DFT results

| formula | system | method | remark | result |
|---|---|---|---|---|
| amorphous multicomponent oxide with In, Ga and Zn cations in a mole ratio of 1:1:4 | O atom (neighbours Ga at 1.90 Å (which has 4 O), Ga at 1.93 Å (4 O), Zn at 2.04 Å (4 O), In at 2.33 Å (5 O); 3.16 Å from the defect) at an O vacancy (charge 0; the missing O was bonded to 2 In and 2 Zn; nearest metals In at 1.5 Å, Zn at 1.8 Å, Zn at 2.2 Å, Ga at 3.0 Å and In at 3.1 Å) | r2SCAN with a full core hole | such values missed their lab check; a learned potential made the glass | shift of the onset of the O K-edge absorption (relative to the same atom without the defect) 0.86 eV; shift of the centroid of the O K-edge absorption (relative to the same atom without the defect) 0.29 eV |
| amorphous In-Ga-Zn oxide (In:Ga:Zn = 2:3:1) | O atom (of a hydroxyl; neighbours Ga at 1.91 Å (which has 5 O), In at 2.37 Å (6 O); H at 0.974 Å; 0.97 Å from the defect) at interstitial H (charge +1; as a hydroxyl; nearest metals Ga at 2.3 Å, Ga at 2.6 Å, In at 2.6 Å, In at 3.0 Å and Ga at 3.0 Å) | r2SCAN with half a core hole | such values missed their lab check; a learned potential made the glass | shift of the onset of the O K-edge absorption (relative to the same atom without the defect) 1.73 eV; shift of the centroid of the O K-edge absorption (relative to the same atom without the defect) 1.18 eV |
| InGaZnO₄ quenched into the amorphous state at 270 K ps⁻¹ | O atom (of a hydroxyl; neighbours Ga at 1.93 Å (which has 4 O), Zn at 2.00 Å (4 O), Ga at 2.29 Å (5 O); H at 0.968 Å; 0.97 Å from the defect) at interstitial H (charge +1; as a hydroxyl; nearest metals Ga at 2.5 Å, Zn at 2.5 Å, Ga at 2.7 Å, Ga at 3.4 Å and In at 3.4 Å) | LAK with a full core hole on r2SCAN geometries | such values missed their lab check; a learned potential made the glass | shift of the onset of the O K-edge absorption (relative to the same atom without the defect) 1.09 eV; shift of the centroid of the O K-edge absorption (relative to the same atom without the defect) 0.53 eV |
| amorphous multicomponent oxide with In, Ga and Zn cations in a mole ratio of 1:2:1 | O atom (of those within 4 Å) whose 1s level changes most at an O vacancy (charge +2) | r2SCAN with half a core hole | such values missed their lab check; a learned potential made the glass; some sites aren't minima in HSE06; some sites include a lasting rearrangement of the glass | shift of the onset of the O K-edge absorption (relative to the same atom without the defect, mean over the 6 sites where it's bonded to 2 Ga and 1 Zn) -0.25 eV; shift of the onset of the O K-edge absorption (relative to the same atom without the defect, mean over the 3 sites where it's bonded to 2 Ga and 2 Zn) -0.23 eV; shift of the onset of the O K-edge absorption (relative to the same atom without the defect, mean over the 3 sites where it's bonded to 3 Ga) -0.08 eV; shift of the onset of the O K-edge absorption (relative to the same atom without the defect, mean over the 3 sites where it's bonded to 2 In and 1 Ga) -0.26 eV; shift of the onset of the O K-edge absorption (relative to the same atom without the defect, mean over the 3 sites where it's bonded to 1 In and 2 Ga) -0.08 eV; shift of the onset of the O K-edge absorption (relative to the same atom without the defect, mean over the 4 sites where it's bonded to 1 In, 2 Ga and 1 Zn) -0.16 eV |